Relaxed structures from a DFT study of Ni(iPr-dad)2 adsorbed on Al/Ni-terminated NiAl(110) precovered with 4.9 C2H5 per nm²

They can include metastable forms and reference structures, such as a clean host or a free molecule. Learned potentials proposed many of the starting structures, and made any amorphous part.

A slab (Al56C32H72N4Ni57), relaxed in rev-vdW-DF2 with the first 56 atoms held:
221
Lattice="14.112 0 0 -4.704 11.6418 0 0 0 30" pbc="T T F"
Ni 0 0 6
Ni 7.056 0 6
Al 4.704 0.832 6
Al 11.76 0.832 6
Ni 2.352 1.663 6
Ni 9.408 1.663 6
Al 0 2.495 6
Al 7.056 2.495 6
Ni 4.704 3.326 6
Ni 11.76 3.326 6
Al 2.352 4.158 6
Al 9.408 4.158 6
Ni 0 4.989 6
Ni 7.056 4.989 6
Al -2.352 5.821 6
Al 4.704 5.821 6
Ni 2.352 6.652 6
Ni 9.408 6.652 6
Al 0 7.484 6
Al 7.056 7.484 6
Ni -2.352 8.316 6
Ni 4.704 8.316 6
Al 2.352 9.147 6
Al 9.408 9.147 6
Ni 0 9.979 6
Ni 7.056 9.979 6
Al -2.352 10.81 6
Al 4.704 10.81 6
Ni 3.528 0 8.037
Ni 10.584 0 8.037
Al 1.176 0.832 8.037
Al 8.232 0.832 8.037
Ni 5.88 1.663 8.037
Ni 12.936 1.663 8.037
Al 3.528 2.495 8.037
Al 10.584 2.495 8.037
Ni 1.176 3.326 8.037
Ni 8.232 3.326 8.037
Al -1.176 4.158 8.037
Al 5.88 4.158 8.037
Ni 3.528 4.989 8.037
Ni 10.584 4.989 8.037
Al 1.176 5.821 8.037
Al 8.232 5.821 8.037
Ni -1.176 6.652 8.037
Ni 5.88 6.652 8.037
Al 3.528 7.484 8.037
Al 10.584 7.484 8.037
Ni 1.176 8.316 8.037
Ni 8.232 8.316 8.037
Al -1.176 9.147 8.037
Al 5.88 9.147 8.037
Ni -3.528 9.979 8.037
Ni 3.528 9.979 8.037
Al 1.176 10.81 8.037
Al 8.232 10.81 8.037
Ni 9.424 1.683 9.998
Al 2.365 4.145 10.024
Ni -0.026 4.984 9.997
Ni 7.066 4.954 10.027
Al 4.722 5.794 10.018
Al 11.761 5.791 10.029
Ni 9.429 6.62 10.03
Ni 2.371 6.652 10.022
Al -2.316 10.778 10.001
Al 4.742 10.81 10.011
Ni -4.665 11.592 10.037
Al 4.714 0.797 10.122
Al 11.804 0.817 10.06
Ni 2.401 1.661 10.131
Al -0.01 2.466 10.053
Al 7.071 2.49 10.102
Ni 4.693 3.264 10.127
Ni 11.778 3.286 10.077
Al 9.4 4.124 10.09
Al 0.027 7.477 10.088
Al 7.094 7.471 10.125
Ni -2.343 8.301 10.09
Ni 4.759 8.304 10.12
Al 2.368 9.119 10.066
Al 9.41 9.102 10.066
Ni 7.04 9.901 10.133
Ni 2.347 11.631 10.06
Ni 0.051 9.947 10.183
Ni 1.177 3.376 11.898
Ni 3.535 4.988 11.916
Ni -3.498 10.007 11.937
Ni 3.627 9.979 11.876
Ni 5.913 11.623 11.934
Al 8.33 0.812 12.042
Ni 5.922 1.652 12.037
Ni 10.619 4.958 11.962
Ni -1.213 6.607 11.963
Ni 5.843 6.583 11.963
Ni -1.312 11.581 11.977
Al 1.109 0.882 12.076
Al 10.607 2.458 12.132
Al 5.874 4.155 12.136
Al 1.16 5.787 12.069
Al 8.228 5.778 12.079
Ni 1.274 8.275 12.121
Al 8.235 10.799 12.056
Ni 12.98 1.651 12.154
Ni 8.242 3.294 12.244
Al -1.164 4.171 12.155
Al 3.521 7.423 12.167
Al 10.579 7.394 12.174
Ni 8.366 8.301 12.156
Al -1.133 9.066 12.172
Al 1.271 10.797 12.235
Al 3.495 2.521 12.474
Al 5.928 9.1 12.515
C -1.972 10.152 13.818
H 5.742 1.344 13.931
C 5.945 0.233 14.022
C -0.332 1.111 14.023
C 2.111 7.873 14.036
H -3.079 10.156 13.969
H -1.681 11.206 14.033
C 9.218 8.023 14.06
H 0.754 0.892 14.2
C 8.076 3.337 14.275
H 3.204 7.87 14.263
H 10.313 7.902 14.257
H 13.3 0.175 14.36
H 1.809 8.861 14.419
H 9.041 9.049 14.416
H 8.103 0.358 14.508
C 3.268 2.486 14.524
C 5.551 9.244 14.535
H 0.322 11.533 14.526
H 7.367 2.548 14.552
H 7.59 4.284 14.561
H 1.849 5.758 14.575
H 4.479 9.498 14.61
H 2.204 2.745 14.681
H 8.864 5.982 14.746
H -1.545 8.181 14.728
H -0.165 3.164 14.772
H 10.114 3.943 14.814
H 0.395 6.752 14.806
H 7.418 7.015 14.803
H 3.395 1.452 14.891
H 9.841 2.19 14.887
C 1.493 6.758 14.884
C -1.346 9.249 14.913
H -0.251 9.366 14.95
H 6.244 11.289 14.873
C 7.144 0.047 14.96
C -0.702 2.229 15.006
H 12.333 2.452 14.971
H 4.037 4.486 14.977
C 8.506 7.004 14.953
H 5.665 8.237 14.974
C 9.369 3.172 15.069
H 5.224 3.199 15.225
H 2.571 10.631 15.234
C 4.153 3.446 15.324
H 7.437 10.048 15.315
C 6.359 10.282 15.313
H -2.051 5.619 15.506
H 7.03 0.628 15.893
H 1.769 6.869 15.95
H -1.739 9.499 15.913
H -0.45 1.941 16.043
H 8.706 7.201 16.024
H -3.63 10.963 16.134
H 9.174 3.241 16.158
H 11.092 6.933 16.232
H 3.915 3.426 16.404
H 6.044 10.344 16.372
C -2.423 6.038 16.456
H -0.606 7.101 16.849
H 0.042 4.749 16.853
H 11.027 5.294 16.926
H 2.648 9.111 16.895
H 1.948 1.568 17.059
C -4.027 10.739 17.138
H 9.057 11.13 17.195
H 10.056 9.646 17.268
H 3.944 0.718 17.396
C -1.261 6.398 17.386
H 1.392 10.938 17.49
C -0.439 5.158 17.755
C 0.43 10.571 17.846
C -0.746 11.341 17.787
H 1.11 7.51 18.047
C 2.726 8.908 17.973
C 1.608 1.263 18.061
H 3.478 8.117 18.107
H 0.598 1.674 18.205
H -1.071 4.363 18.18
N -1.834 10.718 18.243
C -3.146 11.384 18.214
N 0.269 9.365 18.386
H 0.345 5.4 18.488
H 3.1 9.814 18.474
N -1.758 7.146 18.552
C 1.397 8.441 18.566
H 2.271 1.722 18.81
Ni -1.499 8.978 18.895
H -3.607 11.159 19.188
H 11.499 5.421 19.472
C -2.422 6.497 19.509
C 1.535 8.111 20.056
H 2.302 7.337 20.209
H 0.578 7.752 20.459
N -2.471 8.591 20.481
C -2.835 7.309 20.573
H 1.83 9.012 20.616
H 9.539 10.409 20.713
H -2.079 11.335 20.806
H 10.732 6.925 21.441
H 9.168 8.919 21.605
C -2.828 9.456 21.62
C 9.795 9.822 21.606
H -0.87 10.389 21.693
C -1.928 10.685 21.679
H -2.643 8.863 22.537
H 9.539 10.419 22.494
H -2.143 11.267 22.587

A slab (Al56C32H72N4Ni57), relaxed in rev-vdW-DF2 with the first 56 atoms held:
221
Lattice="14.112 0 0 -4.704 11.6418 0 0 0 30" pbc="T T F"
Ni 0 0 6
Ni 7.056 0 6
Al 4.704 0.832 6
Al 11.76 0.832 6
Ni 2.352 1.663 6
Ni 9.408 1.663 6
Al 0 2.495 6
Al 7.056 2.495 6
Ni 4.704 3.326 6
Ni 11.76 3.326 6
Al 2.352 4.158 6
Al 9.408 4.158 6
Ni 0 4.989 6
Ni 7.056 4.989 6
Al -2.352 5.821 6
Al 4.704 5.821 6
Ni 2.352 6.652 6
Ni 9.408 6.652 6
Al 0 7.484 6
Al 7.056 7.484 6
Ni -2.352 8.316 6
Ni 4.704 8.316 6
Al 2.352 9.147 6
Al 9.408 9.147 6
Ni 0 9.979 6
Ni 7.056 9.979 6
Al -2.352 10.81 6
Al 4.704 10.81 6
Ni 3.528 0 8.037
Ni 10.584 0 8.037
Al 1.176 0.832 8.037
Al 8.232 0.832 8.037
Ni 5.88 1.663 8.037
Ni 12.936 1.663 8.037
Al 3.528 2.495 8.037
Al 10.584 2.495 8.037
Ni 1.176 3.326 8.037
Ni 8.232 3.326 8.037
Al -1.176 4.158 8.037
Al 5.88 4.158 8.037
Ni 3.528 4.989 8.037
Ni 10.584 4.989 8.037
Al 1.176 5.821 8.037
Al 8.232 5.821 8.037
Ni -1.176 6.652 8.037
Ni 5.88 6.652 8.037
Al 3.528 7.484 8.037
Al 10.584 7.484 8.037
Ni 1.176 8.316 8.037
Ni 8.232 8.316 8.037
Al -1.176 9.147 8.037
Al 5.88 9.147 8.037
Ni -3.528 9.979 8.037
Ni 3.528 9.979 8.037
Al 1.176 10.81 8.037
Al 8.232 10.81 8.037
Al 0.034 2.49 10.034
Al 2.399 4.139 10.002
Al 9.392 4.107 10.019
Ni 7.045 4.918 10.01
Al 4.729 5.773 10.037
Ni 2.399 6.644 10.024
Ni 4.697 8.271 10.032
Al 2.365 9.107 10.05
Al -2.307 10.775 10.027
Al 4.761 10.782 10.022
Ni 2.382 11.598 10.005
Al 4.745 0.807 10.068
Al 11.78 0.775 10.064
Ni 2.368 1.605 10.097
Ni 9.44 1.639 10.051
Al 7.057 2.435 10.109
Ni 4.747 3.27 10.057
Ni 11.755 3.321 10.071
Ni -0.008 4.978 10.06
Al -2.33 5.793 10.107
Ni 9.447 6.623 10.097
Al 7.064 7.448 10.054
Al 0.044 7.463 10.12
Al 9.436 9.109 10.087
Ni 0.033 9.923 10.131
Ni 7.102 9.938 10.121
Ni 0.047 0.002 10.177
Ni -2.316 8.279 10.156
Ni 12.969 1.721 11.887
Ni 1.26 3.364 11.893
Ni 10.476 4.924 11.935
Ni -3.472 10.032 11.917
Ni 3.606 9.966 11.895
Ni -1.149 11.631 11.943
Ni 8.217 3.257 12.024
Ni 3.573 4.945 11.96
Al 1.271 5.785 12.048
Al 8.138 5.769 12.019
Ni 5.846 6.562 11.987
Ni 8.216 8.239 12.019
Ni 5.862 11.547 12.03
Al 8.271 0.755 12.064
Al 10.611 2.423 12.125
Al 3.555 2.498 12.119
Ni -1.097 6.597 12.067
Ni 1.357 8.311 12.15
Al 5.874 9.025 12.115
Al 1.274 10.809 12.106
Ni 5.881 1.551 12.186
Al 5.886 4.093 12.197
Al 3.572 7.41 12.212
Al 10.594 7.404 12.243
Al -1.068 9.055 12.209
Al 8.255 10.778 12.238
Al -1.117 4.114 12.265
Al 1.186 0.918 12.425
C 9.809 3.474 13.769
H 8.6 8.386 13.842
C -1.746 10.14 13.832
H 8.692 3.522 13.902
H 10.097 4.552 13.863
H -2.853 10.234 13.916
H -1.415 11.21 13.886
H 6.256 11.606 13.913
H -1.06 6.221 14.044
C 9.62 7.908 14.005
C 2.361 8.114 14.03
C 7.353 11.344 14.02
C 5.878 0.632 14.065
C -1.24 5.107 14.094
H 3.469 8.069 14.193
H 12.504 0.666 14.308
H 1.08 11.175 14.258
H 4.909 1.016 14.415
H 10.184 8.752 14.429
H 2.172 9.149 14.352
C 0.994 1.06 14.475
H 11.841 5.04 14.464
H 0.094 1.685 14.595
H 7.97 0.682 14.721
H 0.735 4.353 14.736
H 8.774 6.018 14.73
H 2.051 6.08 14.745
H 0.729 0.069 14.882
H 7.119 2.233 14.866
H 2.449 2.648 14.852
C 6.998 1.146 14.969
C 10.362 2.745 15.014
H 11.46 2.688 15
C 1.758 7.11 15.008
H 0.661 7.157 15.016
H 6.989 9.384 14.953
H 9.986 1.713 15.071
C -0.283 4.497 15.13
C 9.408 6.846 15.086
C -1.241 9.441 15.112
H -0.143 9.376 15.132
H 4.468 4.552 15.153
H -1.625 8.41 15.179
C 7.451 10.357 15.19
H 3.022 1.035 15.319
C 2.131 1.683 15.281
H 5.686 6.928 15.335
H -0.642 3.502 15.435
H 10.362 6.41 15.423
H 8.5 10.157 15.458
H 6.929 5.055 15.602
H 4.797 9.319 15.843
H 10.06 3.265 15.94
H 6.791 0.92 16.031
H -0.21 5.118 16.039
H 2.123 7.299 16.035
H 8.902 7.272 15.972
H -1.565 9.982 16.019
H 6.949 10.749 16.091
H 4.661 3.086 16.155
C 4.405 4.158 16.182
H 1.836 1.877 16.328
C 5.169 7.19 16.266
H 2.07 10.032 16.423
H 3.365 4.256 16.523
C 4.679 8.482 16.536
C 6.811 4.767 16.659
H 4.35 11.258 16.664
H 7.129 3.718 16.756
C 5.357 4.912 17.112
N 4.936 6.314 17.245
H 7.481 5.392 17.268
C 2.028 9.973 17.522
H 1.706 5.634 17.58
N 4.054 8.597 17.709
H 1.437 9.089 17.798
C 4.287 11.102 17.751
H 1.513 10.871 17.897
H 0.592 3.517 18.11
H 5.265 4.486 18.125
C 3.442 9.875 18.105
H 5.31 11.004 18.145
H 8.538 0.363 18.187
H -0.661 5.798 18.302
H 2.298 3.424 18.623
C 1.459 5.436 18.634
Ni 4.003 7.009 18.717
C 1.335 3.92 18.815
H 0.258 7.243 18.809
C 0.148 6.159 18.956
H 3.35 9.825 19.203
H 6.991 6.979 19.338
N 2.576 6.002 19.409
H 5.901 9.255 19.654
H 1.01 3.658 19.833
H -0.153 5.983 20
C 6.993 6.848 20.431
N 4.558 7.041 20.52
H 6.929 5.772 20.649
C 2.627 5.805 20.728
C 5.893 9.095 20.742
H 7.942 7.233 20.833
C 5.806 7.599 21.041
H 6.817 9.517 21.165
H 5.035 9.634 21.17
H 1.87 5.237 21.275
C 3.744 6.389 21.349
H 5.819 7.453 22.139
H 3.953 6.309 22.421

A slab (Al56C32H72N4Ni57), relaxed in rev-vdW-DF2 with the first 56 atoms held:
221
Lattice="14.112 0 0 -4.704 11.6418 0 0 0 30" pbc="T T F"
Ni 0 0 6
Ni 7.056 0 6
Al 4.704 0.832 6
Al 11.76 0.832 6
Ni 2.352 1.663 6
Ni 9.408 1.663 6
Al 0 2.495 6
Al 7.056 2.495 6
Ni 4.704 3.326 6
Ni 11.76 3.326 6
Al 2.352 4.158 6
Al 9.408 4.158 6
Ni 0 4.989 6
Ni 7.056 4.989 6
Al -2.352 5.821 6
Al 4.704 5.821 6
Ni 2.352 6.652 6
Ni 9.408 6.652 6
Al 0 7.484 6
Al 7.056 7.484 6
Ni -2.352 8.316 6
Ni 4.704 8.316 6
Al 2.352 9.147 6
Al 9.408 9.147 6
Ni 0 9.979 6
Ni 7.056 9.979 6
Al -2.352 10.81 6
Al 4.704 10.81 6
Ni 3.528 0 8.037
Ni 10.584 0 8.037
Al 1.176 0.832 8.037
Al 8.232 0.832 8.037
Ni 5.88 1.663 8.037
Ni 12.936 1.663 8.037
Al 3.528 2.495 8.037
Al 10.584 2.495 8.037
Ni 1.176 3.326 8.037
Ni 8.232 3.326 8.037
Al -1.176 4.158 8.037
Al 5.88 4.158 8.037
Ni 3.528 4.989 8.037
Ni 10.584 4.989 8.037
Al 1.176 5.821 8.037
Al 8.232 5.821 8.037
Ni -1.176 6.652 8.037
Ni 5.88 6.652 8.037
Al 3.528 7.484 8.037
Al 10.584 7.484 8.037
Ni 1.176 8.316 8.037
Ni 8.232 8.316 8.037
Al -1.176 9.147 8.037
Al 5.88 9.147 8.037
Ni -3.528 9.979 8.037
Ni 3.528 9.979 8.037
Al 1.176 10.81 8.037
Al 8.232 10.81 8.037
Al 11.817 0.821 10.041
Ni 9.438 1.664 9.991
Al 2.361 4.134 10.03
Ni 7.075 4.941 10.049
Ni -0.028 4.979 10.001
Al 4.723 5.776 10.01
Al 11.758 5.792 10.022
Ni 2.362 6.647 10.011
Ni 9.411 6.628 10.039
Al -2.312 10.771 10.001
Al 4.729 10.787 10.033
Ni -4.663 11.579 10.03
Al 4.731 0.79 10.125
Ni 2.411 1.656 10.113
Al -0.008 2.463 10.054
Al 7.08 2.48 10.119
Ni 4.7 3.257 10.123
Ni 11.783 3.292 10.072
Al 9.405 4.125 10.081
Al 0.028 7.471 10.084
Al 7.09 7.464 10.113
Ni -2.329 8.303 10.067
Ni 4.753 8.293 10.11
Al 2.392 9.123 10.118
Al 9.412 9.099 10.076
Ni 7.047 9.921 10.114
Ni 2.359 11.604 10.107
Ni 0.065 9.938 10.194
Ni 10.645 0.025 11.908
Ni 1.166 3.349 11.913
Ni 3.543 4.96 11.916
Al 1.122 0.866 12.038
Al 8.319 0.857 12.034
Ni 10.62 4.976 11.965
Ni 5.827 6.547 11.951
Ni -1.209 6.59 11.955
Ni -3.481 9.985 11.961
Ni 3.673 9.976 12.014
Ni -1.303 11.577 11.965
Ni 5.923 1.639 12.068
Al 10.622 2.465 12.108
Al 1.168 5.767 12.068
Al 8.217 5.821 12.102
Al 3.506 7.381 12.125
Al 10.6 7.407 12.116
Ni 1.241 8.238 12.14
Al 8.257 10.799 12.059
Ni 12.973 1.622 12.166
Al 5.895 4.121 12.164
Al -1.162 4.153 12.168
Ni 8.346 8.317 12.211
Al -1.139 9.057 12.178
Ni 8.34 3.358 12.254
Al 5.965 9.046 12.287
Al 1.271 10.772 12.268
Al 3.496 2.503 12.468
C -2.062 10.119 13.814
H 5.638 1.307 13.936
H -3.176 10.151 13.935
H 3.919 9.876 13.956
C 5.849 0.198 14.052
C 13.584 0.961 14.051
C 1.946 7.798 14.065
C 4.992 9.54 14.053
H -1.75 11.156 14.06
C 8.86 3.347 14.238
C 8.825 8.257 14.207
H 0.56 0.853 14.271
H 3.035 7.701 14.279
H 8.481 11.606 14.331
H 9.575 4.164 14.427
H 9.9 8.083 14.415
H 9.395 2.419 14.515
C 3.098 2.465 14.494
H 1.556 5.685 14.544
H 1.706 8.789 14.484
H 0.21 11.491 14.521
H 5.814 11.526 14.492
H 7.957 0.444 14.641
H 2 2.602 14.55
H 4.908 8.557 14.553
H 8.659 9.291 14.552
H -1.757 8.118 14.7
H 0.161 6.753 14.788
H 3.307 1.456 14.893
H 11.937 2.1 14.945
H -0.636 2.978 14.893
H 3.631 4.542 14.936
H 8.306 6.239 14.856
C 1.256 6.697 14.876
H 6.936 7.357 14.877
C -1.509 9.172 14.91
C 7.005 0.058 15.047
C 13.027 1.984 15.049
H 6.918 2.692 15.001
H 7.109 4.448 14.972
H -0.411 9.236 14.981
C 5.711 10.536 14.971
C 7.643 3.502 15.149
C 8.018 7.283 15.062
H 6.727 10.184 15.212
C 3.787 3.531 15.349
H 2.479 10.647 15.316
H 4.875 3.375 15.395
H 11.674 5.527 15.397
H 1.531 6.757 15.946
H -1.92 9.426 15.901
H 5.175 10.676 15.927
H 6.811 0.613 15.981
H 13.238 1.674 16.089
H 10.715 6.84 16.135
H 8.197 7.457 16.142
H 7.949 3.486 16.214
H -3.912 10.751 16.159
H 3.41 3.533 16.389
C 11.309 5.94 16.352
H -0.335 4.636 16.718
H -0.974 6.987 16.741
H 10.645 5.195 16.819
H 1.724 1.392 16.94
H 2.395 8.963 16.903
C 9.824 10.586 17.181
H 8.799 10.986 17.238
C -1.631 6.284 17.276
H 3.741 0.598 17.436
H 9.794 9.503 17.37
H 1.161 10.777 17.521
C -0.813 5.035 17.627
C -0.971 11.212 17.805
C 0.189 10.419 17.86
C 1.389 1.148 17.961
H -1.447 4.237 18.043
H 0.806 7.347 17.961
C 2.452 8.713 17.973
H 0.385 1.577 18.09
H 3.186 7.902 18.086
N -2.076 10.598 18.232
C -3.379 11.282 18.2
H -0.026 5.265 18.36
N -0.001 9.203 18.366
N -2.106 7.023 18.457
C 1.105 8.249 18.524
H 2.835 9.59 18.518
H 2.061 1.644 18.678
Ni -1.782 8.838 18.85
H -3.82 11.119 19.197
H 11.101 5.304 19.339
C 11.328 6.371 19.403
C 1.214 7.852 20
H 1.962 7.056 20.131
H 0.243 7.497 20.374
N -2.753 8.437 20.432
C 10.95 7.167 20.492
H 1.519 8.721 20.604
H 9.325 10.314 20.717
H -2.264 11.153 20.815
H 10.398 6.778 21.354
H 8.907 8.821 21.582
C -3.072 9.284 21.594
C 9.564 9.702 21.597
H -1.083 10.149 21.676
C -2.131 10.481 21.674
H -2.902 8.664 22.496
H 9.334 10.29 22.498
H -2.321 11.051 22.595

A slab (Al56C32H72N4Ni57), relaxed in rev-vdW-DF2 with the first 56 atoms held:
221
Lattice="14.112 0 0 -4.704 11.6418 0 0 0 30" pbc="T T F"
Ni 0 0 6
Ni 7.056 0 6
Al 4.704 0.832 6
Al 11.76 0.832 6
Ni 2.352 1.663 6
Ni 9.408 1.663 6
Al 0 2.495 6
Al 7.056 2.495 6
Ni 4.704 3.326 6
Ni 11.76 3.326 6
Al 2.352 4.158 6
Al 9.408 4.158 6
Ni 0 4.989 6
Ni 7.056 4.989 6
Al -2.352 5.821 6
Al 4.704 5.821 6
Ni 2.352 6.652 6
Ni 9.408 6.652 6
Al 0 7.484 6
Al 7.056 7.484 6
Ni -2.352 8.316 6
Ni 4.704 8.316 6
Al 2.352 9.147 6
Al 9.408 9.147 6
Ni 0 9.979 6
Ni 7.056 9.979 6
Al -2.352 10.81 6
Al 4.704 10.81 6
Ni 3.528 0 8.037
Ni 10.584 0 8.037
Al 1.176 0.832 8.037
Al 8.232 0.832 8.037
Ni 5.88 1.663 8.037
Ni 12.936 1.663 8.037
Al 3.528 2.495 8.037
Al 10.584 2.495 8.037
Ni 1.176 3.326 8.037
Ni 8.232 3.326 8.037
Al -1.176 4.158 8.037
Al 5.88 4.158 8.037
Ni 3.528 4.989 8.037
Ni 10.584 4.989 8.037
Al 1.176 5.821 8.037
Al 8.232 5.821 8.037
Ni -1.176 6.652 8.037
Ni 5.88 6.652 8.037
Al 3.528 7.484 8.037
Al 10.584 7.484 8.037
Ni 1.176 8.316 8.037
Ni 8.232 8.316 8.037
Al -1.176 9.147 8.037
Al 5.88 9.147 8.037
Ni -3.528 9.979 8.037
Ni 3.528 9.979 8.037
Al 1.176 10.81 8.037
Al 8.232 10.81 8.037
Ni 9.43 1.694 10.004
Al 2.368 4.136 10.022
Ni -0.017 4.978 9.997
Al -2.34 5.802 10.017
Al 4.716 5.778 9.996
Ni 2.366 6.648 10.013
Ni -2.311 8.316 10.041
Al -2.334 10.771 10.022
Al 4.731 10.816 10.016
Ni -4.672 11.593 10.034
Al 4.707 0.793 10.132
Al 11.815 0.821 10.058
Ni 2.4 1.651 10.136
Al -0.004 2.461 10.056
Al 7.076 2.497 10.099
Ni 4.694 3.256 10.126
Ni 11.794 3.289 10.061
Al 9.411 4.132 10.099
Ni 7.101 4.974 10.105
Ni 9.405 6.603 10.067
Al 0.034 7.476 10.082
Al 7.078 7.464 10.103
Ni 4.735 8.308 10.102
Al 2.35 9.119 10.058
Al 9.408 9.1 10.071
Ni 7.03 9.927 10.103
Ni 2.332 11.634 10.062
Ni 0.04 9.949 10.19
Ni 10.63 0.013 11.919
Ni 1.186 3.366 11.898
Ni 3.537 4.984 11.909
Ni 10.665 4.965 11.946
Ni 5.771 6.571 11.916
Ni 3.574 9.985 11.865
Al 8.329 0.817 12.035
Ni 5.94 1.655 12.036
Ni -1.168 6.597 11.953
Ni -3.532 9.932 11.99
Ni -1.329 11.571 11.989
Al 1.105 0.862 12.077
Al 10.63 2.474 12.121
Al 5.881 4.142 12.127
Al 1.177 5.778 12.075
Al 10.654 7.425 12.064
Ni 1.258 8.276 12.128
Ni 8.282 8.28 12.071
Al 8.245 10.757 12.07
Ni 12.992 1.636 12.165
Ni 8.28 3.311 12.232
Al -1.145 4.16 12.153
Al 3.492 7.419 12.156
Al -1.138 9.058 12.194
Al 8.288 5.799 12.265
Al 1.25 10.803 12.252
Al 5.866 9.13 12.371
Al 3.505 2.512 12.462
C -1.959 10.189 13.816
H 5.786 1.365 13.916
C 5.921 0.244 14.033
C -0.264 1.135 14.031
C 8.16 6.979 14.008
C 2.085 7.872 14.043
H 7.909 8.077 13.951
H -3.07 10.189 13.962
H -1.684 11.267 13.953
H 0.813 0.856 14.185
C 8.274 3.275 14.276
H 3.179 7.777 14.254
H 13.329 0.226 14.383
H 7.224 6.568 14.432
H 1.873 8.882 14.423
C 5.504 9.289 14.387
C 3.305 2.533 14.513
H 4.422 9.492 14.472
H 6.155 11.369 14.534
H 0.264 11.611 14.51
H 8.064 0.23 14.587
H 7.434 2.625 14.559
H 7.997 4.287 14.617
H 1.7 5.79 14.637
H 9.896 1.84 14.673
H 2.248 2.797 14.686
H -0.019 3.202 14.731
H 10.17 7.476 14.72
H 0.298 6.862 14.821
H 3.441 1.513 14.913
H 10.369 3.542 14.857
H 4.061 4.55 14.904
C 1.393 6.816 14.913
H 5.685 8.316 14.879
C 7.071 0.019 15.024
C -0.543 2.277 15.017
C 9.54 2.83 15.008
C 9.317 6.835 15.005
H -1.693 8.352 14.998
C -1.352 9.399 15.001
H -0.252 9.378 14.962
H 12.494 2.508 15.056
H 5.276 3.282 15.123
H 9.708 5.807 15.062
H 7.357 10.197 15.107
C 6.274 10.412 15.076
C 4.205 3.517 15.264
H 2.401 10.613 15.362
H 6.968 0.653 15.923
H -0.216 2.005 16.038
H 1.658 6.948 15.979
H 8.998 7.139 16.018
H -1.648 9.852 15.963
H 9.37 2.743 16.099
H 5.938 10.581 16.116
H 4.012 3.508 16.352
H -4.368 10.831 16.425
H 3.799 8.715 16.627
H 6.461 4.84 16.669
H 4.661 6.699 16.813
H 8.79 4.613 16.954
H 10.1 9.183 17.017
C 6.556 5.714 17.321
H 7.697 9.738 17.277
C 9.786 10.192 17.322
C 5.583 6.726 17.398
H 12.487 0.521 17.53
C 3.665 8.791 17.716
H 10.299 6.353 17.896
H 3.091 9.707 17.918
C 8.693 4.894 18.017
C 8.414 10.143 18.005
H -3.563 10.603 18.001
N 7.633 5.914 18.085
H 3.065 7.934 18.06
H 5.55 9.745 18.076
N 5.889 7.71 18.24
H 10.824 4.705 18.337
H 7.363 3.207 18.41
C 7.937 11.538 18.423
C 10.033 5.458 18.476
C 5.001 8.861 18.454
H 9.088 2.871 18.712
C 8.3 3.634 18.798
H 6.987 11.479 18.974
H 13.378 0.405 19.064
Ni 7.573 7.511 19.077
N 8.422 9.175 19.11
H 10.004 5.745 19.537
H 8.155 3.863 19.863
C 4.79 9.06 19.958
H 4.222 9.984 20.145
C 9.048 9.46 20.252
H 4.228 8.212 20.378
H 9.566 10.406 20.425
H 5.756 9.123 20.478
H 6.224 5.706 20.714
N 8.266 7.375 20.837
C 8.979 8.438 21.213
H 8.634 5.383 21.277
C 6.593 5.841 21.74
C 8.075 6.223 21.731
H 5.999 6.637 22.216
H 9.458 8.52 22.19
H 6.441 4.906 22.301
C 8.603 6.41 23.153
H 9.686 6.593 23.176
H 8.409 5.495 23.731
H 8.094 7.243 23.661
